Simulation summary

We ran r²SCAN with spin–orbit coupling on LiHfRhSn (space group F-43m) and found that its VB spin splitting is 84 meV, its conduction-electron spin splitting is 6 meV and its conduction band spin splitting parameter αc is 0.11 eV Å.
When Rb2K2ZnP2 (space group R-3m) is calculated with r²SCAN with spin–orbit coupling, the VB spin splitting is 0.00 meV, the spin-splitting coefficient αVB is 0.00 eV Å, the conduction-electron spin splitting is 0.00 meV and the conduction band spin splitting parameter αc is 0.00 eV Å.
We ran r²SCAN with spin–orbit coupling on Hg3O2(SO4) (space group P3121) and found that its VB spin splitting is 10 meV, its spin-splitting coefficient αVB is 0.10 eV Å and its conduction-electron spin splitting is 0.00 meV.
When RaTi(AsO4)2 (space group C2/m) is calculated with r²SCAN with spin–orbit coupling, the VB spin splitting is 0.00 meV, the spin-splitting coefficient αVB is 0.00 eV Å, the conduction-electron spin splitting is 0.00 meV and the conduction band spin splitting parameter αc is 0.00 eV Å.